According to r2SCAN+rVV10, the β-Si3N4 (10-10) facet taken from the bare state to a loading of 1.5 adsorbed HF per nm² (lateral cell area of 1.32 nm²) (remark: a rebuilt layer, which a real surface needn't reach; from a provisional projection) has a mean H-N ICOHP (added H bonded to 1 N) of -8.61 eV and a mean H-N bond order ICOBI (added H bonded to 1 N) of 0.82.
At the r2SCAN+rVV10 level, AlN(10-10), with one NH2 on each top Al and one H on each top N, after adsorbing 2.2 HF per nm² (lateral cell area of 0.93 nm²) (remark: from a provisional projection) shows a mean H-N ICOHP (added H bonded to 1 N) of -9.09 eV and a mean H-N bond order ICOBI (added H bonded to 1 N) of 0.83.